PET-MAD-S 1.6 (machine-learned potential) gives RhPt [R-3m] ((0001)-plane biaxial strain: +0.8%) an energy relative to the unstrained cell of 2.309 meV/atom and a mean in-plane stress, positive in tension of 3.137 GPa.

vdW-DF2 predicts that zincblende gallium antimonide ((001)-plane biaxial strain: +3%) has an energy relative to the unstrained cell of 9.186 meV/atom and a mean in-plane stress, positive in tension of 1.486 GPa.

PET-OMAD-S+D3(BJ) (machine-learned potential) gives ordered In0.5Ga0.5Se0.75Te0.25 [Cm] ((100)-plane biaxial strain: +3%) an energy relative to the unstrained cell of 12.63 meV/atom and a mean in-plane stress, positive in tension of 2.453 GPa.

SevenNet-0+D3(BJ) (machine-learned potential) predicts that Hf2ZrS6 [P-3m1] (uniaxially strained by +1.5% along [1-100]) has an energy relative to the unstrained cell of 1.676 meV/atom and a uniaxial stress, positive in tension of 1.669 GPa.

PBE gives ordered Sc0.25In0.5Ga0.25N [Cmmm] (uniaxially strained by +0.75% along [001]) an energy relative to the unstrained cell of 0.332 meV/atom and a uniaxial stress, positive in tension of 1.363 GPa.

PET-MAD-S 1.6 (machine-learned potential) gives Bi2Se3O10 [C2/c] ((001)-plane biaxial strain: -3.6%) an energy relative to the unstrained cell of 9.139 meV/atom and a mean in-plane stress, positive in tension of -2.970 GPa.

PET-OMat-S (machine-learned potential) gives Cs3RbCl4 [Cmmm] (+1% biaxial strain in the (001) plane) an energy relative to the unstrained cell of 0.830 meV/atom and a mean in-plane stress, positive in tension of 0.363 GPa.

PET-OMat-S (machine-learned potential) gives Al3AsSb2 [P3m1] (+3% strain along the [11-20] axis, no transverse cell relaxation) an energy relative to the unstrained cell of 6.988 meV/atom and a uniaxial stress, positive in tension of 2.612 GPa.

PET-MAD-S 1.6+D3(BJ) (machine-learned potential) gives ordered GaTe0.25Se0.5S0.25 [P3m1] ((0001)-plane biaxial strain: +3%) an energy relative to the unstrained cell of 14.40 meV/atom and a mean in-plane stress, positive in tension of 2.955 GPa.

PET-OMat-S (machine-learned potential) predicts that 2H-ScCuO2 [P63/mmc] (+0.8% biaxial strain in the (0001) plane) has an energy relative to the unstrained cell of 1.185 meV/atom and a mean in-plane stress, positive in tension of 1.768 GPa.

CHGNet 0.3.0 (machine-learned potential) predicts that WC-type tungsten mononitride ((0001)-plane biaxial strain: +2%) has an energy relative to the unstrained cell of 8.706 meV/atom and a mean in-plane stress, positive in tension of 6.124 GPa.

PET-OMat-S (machine-learned potential) predicts that Ag2GaAlO4 [P-6m2] (+1.6% biaxial strain in the (10-10) plane, other dimensions held) has an energy relative to the unstrained cell of 6.895 meV/atom and a mean in-plane stress, positive in tension of 5.561 GPa.

PET-MAD-S 1.6 (machine-learned potential) predicts that TaNbCN [P-6m2] (+2% biaxial strain in the (0001) plane, other dimensions held) has an energy relative to the unstrained cell of 16.21 meV/atom and a mean in-plane stress, positive in tension of 11.31 GPa.

PBEsol predicts that In3GaAl2N6 [P3m1] ((10-10)-plane biaxial strain: +1%) has an energy relative to the unstrained cell of 2.301 meV/atom and a mean in-plane stress, positive in tension of 2.922 GPa.

GFN1-xTB (tight binding) predicts that ordered InP0.5As0.5 [P-4m2] ((001)-plane biaxial strain: +3%) has an energy relative to the unstrained cell of 8.878 meV/atom and a mean in-plane stress, positive in tension of 1.747 GPa.

vdW-DF2 predicts that a 2D sheet of cadmium iodide (isotropic in-plane strain of +1%) has an energy relative to the unstrained cell of 1.098 meV/atom and a mean in-plane stress, positive in tension of 0.290 N/m.

Tersoff (force field) predicts that ordered Ge0.2Si0.8 [Cm] ((100)-plane biaxial strain: -0.5%) has an energy relative to the unstrained cell of 0.602 meV/atom and a mean in-plane stress, positive in tension of -0.953 GPa.

LDA predicts that CaZnO2 [P3m1] (-4.5% biaxial strain in the (11-20) plane, other dimensions held) has an energy relative to the unstrained cell of 45.20 meV/atom and a mean in-plane stress, positive in tension of -12.07 GPa.

SevenNet-0 (machine-learned potential) predicts that Al3P2As [P3m1] ((0001)-plane biaxial strain: +0.8%) has an energy relative to the unstrained cell of 1.341 meV/atom and a mean in-plane stress, positive in tension of 1.240 GPa.

MACE-MPA-0 (machine-learned potential) predicts that LiMg2Ag [Fm-3m] (+1.5% strain along the [111] axis, no transverse cell relaxation) has an energy relative to the unstrained cell of 1.134 meV/atom and a uniaxial stress, positive in tension of 1.277 GPa.

PET-OMat-S (machine-learned potential) predicts that wurtzite AlP [P63mc] (+3% uniaxial strain along [11-20]) has an energy relative to the unstrained cell of 6.934 meV/atom and a uniaxial stress, positive in tension of 3.489 GPa.

MACE-MPA-0 (machine-learned potential) predicts that FeGa2Te4 [P-42m] ((001)-plane biaxial strain: -1%) has an energy relative to the unstrained cell of 0.943 meV/atom and a mean in-plane stress, positive in tension of -0.486 GPa.

Tersoff (force field) predicts that GeSi11 [Cm] (+3.6% biaxial strain in the (001) plane) has an energy relative to the unstrained cell of 26.04 meV/atom and a mean in-plane stress, positive in tension of 5.529 GPa.

MACE-MPA-0 (machine-learned potential) gives yttrium niobate [P21/c] ((001)-plane biaxial strain: +2.4%) an energy relative to the unstrained cell of 12.76 meV/atom and a mean in-plane stress, positive in tension of 6.090 GPa.